{"compound": "TiN(100) clean surface", "system": "reaction MoO2Cl2 → MoO2Cl* + Cl* (dissociative adsorption), 1.16 nm² surface cell", "method": "r2SCAN+rVV10", "net charge of the reacting Ti atom from Bader analysis of the transition state [e]": 1.86, "net charge of the reacting Mo atom from Bader analysis of the transition state [e]": 1.72, "net charge of the reacting Cl atom from Bader analysis of the transition state [e]": -0.72}